DFT results

Q: What does HSE06 on r²SCAN geometries give for an In atom (bonded to 5 O; 2.62 Å from the defect) at an O vacancy (charge +2; the missing O was bonded to 3 In and 2 Zn; nearest metals Zn at 2.2 Å, In at 2.4 Å, In at 2.4 Å, Zn at 2.4 Å and In at 2.6 Å) in amorphous ternary oxide containing indium and zinc in a mole ratio of 1 to 2 (remark: such values missed their lab check, which had only other elements; a learned potential made the glass)?
A: The ¹¹⁵In NQCC (C_Q) is 227 MHz.

Q: What does r²SCAN+rVV10 give for wurtzite AlN co-doped with Mg (25% of cation sites) and Zr (25% of cation sites) (zero pressure, one Al24Mg12Zr12N48 SQS)?
A: The N effective coordination number is 3.8 and the average bond length of N is 1.975 angstrom.

Q: What does HSE06 on r²SCAN geometries give for SnO2 (P42/mnm) with Mo on 6.25% of the Sn sites (1.7×10²¹ cm⁻³) (periodic array of neutral dopants, at the undoped r2SCAN lattice, no spin-orbit coupling) (remark: not checked against measurements)?
A: The electron–dopant scattering potential (rms matrix element × cell volume) for states 0.82 Å⁻¹ apart and 1.90 eV from the band edge is 54 eV Å³.

Task: estimate the optB88-vdW//r²SCAN+rVV10 result for the reaction [CH3O3S]* + MoCl5 → Cl* + [CH3O3S]MoCl4 at a full inhibitor layer of methanesulfonic acid (bound by MeSO3H + OH* → CH3SO3* + H2O; 3.6 per nm²) on non-crystalline Al2O3 with 7.2 surface OH groups per square nanometer (in-plane cell area 1.11 nm²) (remark: not checked against measurements; one patch of a glass that a learned potential made; the slab has a lower form).
Answer: ΔE, separated reactants → separated products 0.80 eV

Q: What does LAK on r²SCAN geometries give for an O atom (bonded to 1 In, 1 Ga and 2 Zn; 3.96 Å from the defect) at interstitial H (charge +1; as a hydroxyl; nearest metals Ga at 2.3 Å, Ga at 2.6 Å, In at 2.8 Å, In at 3.1 Å and In at 3.1 Å) in amorphous InGaZnO4 (cooled at 3 K/ps) (remark: such values missed their lab check; a learned potential made the glass)?
A: The oxygen-17 quadrupolar coupling C_Q is 3.39 MHz.

Task: estimate the r²SCAN+rVV10 result for CF on α-quartz SiO2(0001) with 9.7 geminal silanols per nm² (molecular adsorbate, areal density 0.70 nm⁻²) (remark: this method missed its lab check; at best metastable, as a reacted form is lower in r2SCAN+rVV10).
Answer: adsorption energy E_ads (negative = exothermic) -0.46 eV

Task: estimate the unimolecular rate theory on ωB97M(2)//PBE0-D3(BJ) result for gaseous AlI (10 Pa mixed with 100 Pa of N2) (remark: the same calculation in ωB97M-V missed its lab check on main-group rates).
Answer: decadic logarithm of the maximum total rate coefficient for single-step unimolecular decomposition in s⁻¹ at 100 °C -43.1, decadic logarithm of the maximum total rate coefficient for single-step unimolecular decomposition in s⁻¹ at 200 °C -32.6, decadic logarithm of the maximum total rate coefficient for single-step unimolecular decomposition in s⁻¹ at 300 °C -25.8 and decadic logarithm of the maximum total rate coefficient for single-step unimolecular decomposition in s⁻¹ at 400 °C -20.9

Task: estimate the LAK on r²SCAN geometries result for an O atom (bonded to 3 In and 1 Ga; 3.12 Å from the defect) at interstitial H (charge -1; as a hydroxyl; nearest metals In at 2.4 Å, In at 2.5 Å, Ga at 2.8 Å, In at 2.9 Å and In at 3.0 Å) in amorphous ternary oxide containing indium and gallium in a mole ratio of 1 to 1 (remark: such values missed their lab check; a learned potential made the glass; it may ionize in a larger cell; metals trap two of the electrons, and in HSE06 such forms are almost never as stable as charge +1; includes a lasting rearrangement of the glass).
Answer: oxygen-17 quadrupolar coupling C_Q 2.11 MHz

Q: What does DFT-PBEsol give for antipolar orthorhombic ZrO2 (space group Pbca) in which yttrium and titanium substitute for 12.5% and 6.25% of the cations, respectively, and 3.12% of the oxygen sites are left empty to compensate (zero pressure, one Zr26Y4Ti2O62 SQS) (remark: not checked against measurements; the polar phase is strongly distorted)?
A: The energy relative to the polar orthorhombic Pca2_1 phase is -1.0 meV per formula unit.

Q: What does r²SCAN-D4//ωB97X-D3(BJ) give for gaseous CuFCl (name: chlorofluorocopper) (remark: not checked against measurements; an electronic state is unsure)?
A: The vertical first electron affinity is 3.56 eV, the EA (adiabatic) is 3.56 eV and the VDE of the anion is 3.74 eV.

Q: What does DFT-HSE06 give for zinc-blende ZnSe?
A: The Zn–Se distance to the 4 nearest Se neighbors is 2.47 angstrom and the harmonic zinc–selenium stretch constant for the 4 closest selenium atoms is 3.8 eV/Å².

Q: What does DFT-HSE06 give for a threefold-coordinated Ga with a dangling bond, bonded to two As and one O, near the interface of Al2O3 on the Ga-terminated GaAs(001) surface (depth 0.5 Å in GaAs from interface 2, between its lower cation-terminated (001) face and Al2O3) (remark: one site in one model; this method failed its lab check on Si and SiC)?
A: The E(+1/0) − EV, with EV of GaAs is 0.86 eV, the EC − Et (+1/0, GaAs) is 0.38 eV, the (+1/0) charge transition level above the a-Al2O3 VBM is 3.63 eV, the trap depth below the conduction band of amorphous Al2O3, +1/0 transition is 1.81 eV, the E(0/-1) − EV, with EV of GaAs is 1.05 eV and the EC − Et (0/-1, GaAs) is 0.20 eV.

Q: What does rev-vdW-DF2 give for AlBrCl2(ads) on Al3Ti(110) with Al termination (remark: this method missed its lab check)?
A: The E_ads (negative if bound) is -2.12 eV and the E_f (vs. Al(s), HBr(g), HCl(g), H2(g)) is -5.11 eV.

Task: estimate the HSE06 on r²SCAN geometries result for an O atom (bonded to 2 In and 1 Zn; 1.67 Å from the defect) at interstitial H (charge -1; as a hydroxyl; nearest metals Zn at 2.5 Å, Zn at 2.5 Å, Zn at 2.6 Å, In at 2.6 Å and In at 2.6 Å) in amorphous ternary oxide containing indium and zinc in a mole ratio of 1 to 1 (remark: such values missed their lab check; a learned potential made the glass; metals trap two of the electrons, and in HSE06 such forms are almost never as stable as charge +1).
Answer: oxygen-17 quadrupolar coupling C_Q 4.06 MHz

Q: What does dielectric-dependent range-separated hybrid r²SCAN give for Pd on Pt's site beside a vacancy of Se in free-standing monolayer 1T-PtSe2 (remark: such values missed their lab check)?
A: The (1-/2-) defect level above the top of the valence band is 2.68 eV, the (1-/2-) defect level below the bottom of the conduction band is -0.20 eV and the ε(-1/-2) vs. vacuum is -3.76 eV.

Q: What does scalar-relativistic ωB97M-V give for the isolated neutral P–Ag diatomic system (lowest electronic state found, relative to the separated-atom limit) (remark: not checked against measurements)?
A: The energy relative to the separated atoms at R = 0.6 Å is 747.3 eV, the energy relative to the separated atoms at R = 0.7 Å is 457.8 eV, the energy relative to the separated atoms at R = 0.8 Å is 283.8 eV, the energy relative to the separated atoms at R = 0.9 Å is 171.3 eV, the energy relative to the separated atoms at R = 1 Å is 104.6 eV and the energy relative to the separated atoms at R = 1.1 Å is 64.96 eV.

Task: estimate the HSE06 ΔSCF on r²SCAN geometries result for a random atom in amorphous oxide with a metal composition of In:Ga:Zn = 3:2:1 (defectless) (remark: not checked against measurements; a learned potential made the glass).
Answer: In 3d core-level binding energy shift relative to the In average in the defect-free film (maximum over 4 sites) 0.30 eV, 1σ spread of the In 3d core-level binding-energy shift over 4 sites 0.19 eV, ΔEB(O 1s) relative to the O average in the defect-free film (mean of 16 sites) -0.23 eV, shift in O 1s core-electron binding energy (ΔCEBE) from the O average of the film without defects, minimum of 16 sites -0.80 eV, O 1s core-level binding energy shift relative to the O average in the defect-free film (maximum over 16 sites) 0.23 eV and 1σ spread of the O 1s core-level binding-energy shift over 16 sites 0.34 eV

Task: estimate the RPBE + dilute-defect thermodynamics result for a Si-site vacancy in osmium monosilicide [Pm-3m, #221] (remark: not checked against measurements; may not be converged with the cell's size).
Answer: low-temperature effective formation energy at exact stoichiometry 0.94 eV

Task: estimate the DFT-HSE06 result for Ru on the Ga site in α-gallium(III) nitride (N↑ − N↓ equivalent to 0 μB at q = +1 and 1 μB at q = 0) (remark: such energies were too low in their lab check).
Answer: photon energy of vertical emission on electron capture at charge +1, if radiative 0.14 eV, vertical optical ionization energy, electron to the conduction band, initial charge state 0 1.45 eV, vertical photoluminescence energy for hole capture at charge 0 1.76 eV and vertical optical transition energy for hole ionization at q = +1 3.07 eV

Q: What does LAK on r²SCAN geometries give for an O atom (bonded to 3 Ga; 3.59 Å from the defect) at an O vacancy holding one H (charge +1; as H on metal; the missing O was bonded to 3 Ga; nearest metals Ga at 1.7 Å, Ga at 1.9 Å, Ga at 2.5 Å, Ga at 3.1 Å and Ga at 3.5 Å) in Ga2O3 (amorphous) (remark: such values missed their lab check; a learned potential made the glass)?
A: The oxygen-17 quadrupolar coupling C_Q is 5.37 MHz.

Task: estimate the r²SCAN + T-matrix and Boltzmann transport result for La on the B site in boron nitride [F-43m, #216] (with 1 × 10²⁰ cm⁻³ of charge-neutral defects) (remark: this method missed its lab check).
Answer: κL (300 K, defect mass perturbation only) 324 W/m·K and LTC at room temperature with the defect modelled solely by changes in interatomic force constants 325 W/m·K

Task: estimate the optB88-vdW//rev-vdW-DF2 result for atomic Cl adlayer on Al/Ru-terminated RuAl(110) (slab cell with a surface area of 1.01 nm²) (remark: not checked against measurements).
Answer: ΔEf per adsorbate at 10.9 nm^-2 vs. Cl2(g), mean -1.78 eV and ΔEf per adsorbate at 11.8 nm^-2 vs. Cl2(g), mean -1.65 eV

Task: estimate the rev-vdW-DF2 result for the (011) surface of RhSi [Pnma] (outer planes as cut: Si2/Si2/Rh2/Rh2 at depths of 0.0/1.1/1.8/2.1 Å, axes: 5.6 × 3.1 × 6.4 Å) (remark: not checked against measurements).
Answer: surface energy σ (at mid-range chemical potentials) 2.03 J/m2, surface energy σ (Si-poor limit) 2.43 J/m2 and surface energy σ (Si-rich limit) 1.62 J/m2

Task: estimate the scalar-relativistic Hartree-Fock result for the isolated neutral Xe–La diatomic system (lowest electronic state found, relative to the separated-atom limit) (remark: not checked against measurements).
Answer: energy relative to the separated atoms at R = 0.35 Å 10774.0 eV, energy relative to the separated atoms at R = 0.4 Å 7444.1 eV, energy relative to the separated atoms at R = 0.45 Å 5323.6 eV, energy relative to the separated atoms at R = 0.5 Å 3847.5 eV, energy relative to the separated atoms at R = 0.6 Å 2120.9 eV and energy relative to the separated atoms at R = 0.7 Å 1301.0 eV

Q: What does r²SCAN ΔSCF on r²SCAN+rVV10 geometries give for a surface Hf atom (bonded to 6 O, and to O of the adsorbate; 1.8 Å below the adsorbate-free surface's top heavy atom; one of 2 alike) beside the adsorbed product of the step OH* + CF3COOH → O2CCF3* + H2O on (-111)-oriented monoclinic HfO2 after surface hydroxylation (2.3 × 10¹⁴ terminal and 2.3 × 10¹⁴ bridging OH groups/cm²) (adsorption density 0.76 nm⁻²) (remark: its lab check passed, but had no case like this; its calibration, in a metal, may not carry over; the product may have lower forms; less sure for a transition metal in a compound)?
A: The Hf 4f7/2 BE (vs. E_vac of the adsorbate-free surface, one-point calibration to experiment) is 21.45 eV.

Q: What does r²SCAN+rVV10 give for the reaction [C2H6N]* + Ru(dmbd)(CO)3 → [C2H6N]Ru(dmbd)(CO)2* + CO (Ru(dmbd)(CO)3 = tricarbonyl(2,3-dimethylbutadiene)ruthenium) at a full inhibitor layer of bis(dimethylamino)dimethylsilane (bound by SiMe2(NMe2)2 → SiC4H12N* + C2H6N*; 1.1 per nm²), less one molecule per cell, on bare TiN(100) (1.78 nm² cell) (remark: not checked against measurements; a lower path may exist; from a constrained structure, not a true saddle)?
A: The saddle-point energy relative to the isolated reactants is 1.42 eV and the barrier height measured from the adsorbed state is 3.11 eV.

Task: estimate the DFT-r2SCAN result for an O atom (bonded to 2 In and 2 Zn; 3.00 Å from the defect) at an O vacancy (charge 0; the missing O was bonded to 4 Zn; nearest metals Zn at 1.7 Å, Zn at 1.8 Å, Zn at 2.0 Å, Zn at 2.1 Å and Zn at 2.8 Å) in amorphous oxide with a metal composition of In:Ga:Zn = 1:1:4 (remark: such values missed their lab check; a learned potential made the glass).
Answer: oxygen-17 quadrupolar coupling C_Q 3.07 MHz and ηQ 0.24

Q: What does a collision-limit estimate on ωB97M(2)//PBE0-D3(BJ) give for the gas-phase reaction TeClI → TeCl + I (remark: not checked against measurements; spin-orbit coupling is treated only roughly)?
A: The upper-bound log10 k(p→∞) at 200 °C, with k in s⁻¹ is -2.0, the upper-bound log10 k(p→∞) at 300 °C, with k in s⁻¹ is 1.0 and the upper-bound log10 k(p→∞) at 400 °C, with k in s⁻¹ is 3.1.

Q: What does r²SCAN+rVV10 give for cation-deficient wurtzite Al0.75Sc0.25N with 4.17% of cation sites vacant to compensate O on 12.5% of anion sites (zero pressure, one Al34Sc12N42O6 SQS)?
A: The vL along c at constant D is 9.15 km s⁻¹.

Q: What does ωB97M-V//ωB97X-D3(BJ) give for the gas-phase dissociative ionization e⁻ + Cu(acac)(OH2) → Cu(acac)⁺ + H2O + 2 e⁻ (acac: acetylacetonato) (remark: not checked against measurements; the double hybrid and the other functionals disagree)?
A: The minimum energy thermochemically required for the reaction at 0 K is 8.41 eV.

Q: What does rev-vdW-DF2 give for skutterudite rhodium triphosphide?
A: The nearest-neighbor P-P distance is 2.256 angstrom and the d_min(P-Rh) is 2.354 angstrom.

Task: estimate the a collision-limit estimate on r²SCAN-D4//PBE0-D3(BJ) result for the gas-phase reaction ScH3 → ScH2 + H (remark: not checked against measurements).
Answer: upper-bound log10 k(p→∞) at 200 °C, with k in s⁻¹ -15.1, upper-bound log10 k(p→∞) at 300 °C, with k in s⁻¹ -9.6 and upper-bound log10 k(p→∞) at 400 °C, with k in s⁻¹ -5.7